| Compound | System | Functional | Remark | Result |
|---|---|---|---|---|
| the reaction Si3H8* → SiH3SiH2SiH2* + H* on Si/Ti-terminated C54-TiSi2(131) (axes a < b < c) | - | harmonic transition-state theory on optB88-vdW//rev-vdW-DF2 | the same calculation in rev-vdW-DF2 missed its lab check on barriers; it probably has a faster way to split | log10 of the forward rate constant in s⁻¹ at 200 °C 13.0; log10 of the forward rate constant in s⁻¹ at 300 °C 13.1; log10 of the forward rate constant in s⁻¹ at 400 °C 13.1; log10 of the reaction probability per gas-surface collision at 300 °C 0.0 |
| 4H-SiC(0001), with one H on each top Si atom, after adsorbing 8.1 H per nm² | 0.98 nm² cell | RPBE//r²SCAN+rVV10 | a rebuilt layer, which a real surface needn't reach; on the hexagonally stacked one of this polytype's two terraces; r2SCAN+rVV10 missed its lab check on level shifts | vacuum-level shift ΔE$_{vac}$ from the unmodified surface, with the slab-interior potential as reference -0.40 eV |
| H2O2-mediated Nb–O bond scission in the Nb2O5 model cluster NbO(OH)2-ONbO(OH)2 in water without cleavage of the etchant's O–O bond | 3 further explicit waters, etchant at 1 mol/L, a path on which the metal first binds the new group | ωB97M-V/C-PCM//B3LYP-D4 | this method missed its lab check; in ωB97M-V/SMD it lies below a neighboring minimum, so is no barrier from that side; includes the metal's uptake of water; the metal may hold too few waters; forms with a further bridge, which can be much lower, were left out | free energy of the Nb–O bond-forming transition state TS1 relative to the isolated reactants at 25 °C -26.0 kJ mol⁻¹; Gibbs energy at 25 °C of the third activated complex (formation of the Nb–O bond and transfer of hydrogen) taking the separated reactants as zero -48.2 kJ mol⁻¹ |
| O-vacancy defect near the interface between Si$_{4}$O$_{5}$N$_{2}$ and Si(001) | 1.9 Å into the amorphous Si4O5N2 from interface 1, total charge 0, reaction: Si-Si + H2 → Si-H + H-Si | DFT-r2SCAN | one path at one site in one model; not checked against measurements | E$_{a}$ (forward) 1.77 eV; reverse barrier 2.12 eV; reaction energy -0.35 eV |